Simulation summary

RPBE ΔSCF on r²SCAN+rVV10 geometries gives a surface Ru atom (bonded to 9 Ru, and to O of the adsorbate; level with the adsorbate-free surface's top heavy atom; one of 2 alike) beside intact adsorbed acetylacetone (enol) on bare Ru(0001) surface (surface coverage 0.99 nm⁻²) (remark: its lab check passed, but had no case like this) a Ru 3d5/2 core-level binding energy relative to EF (calibrated against one experimental peak) of 279.81 eV and a XPS chemical shift of Ru 3d5/2 from the substrate component of -0.18 eV.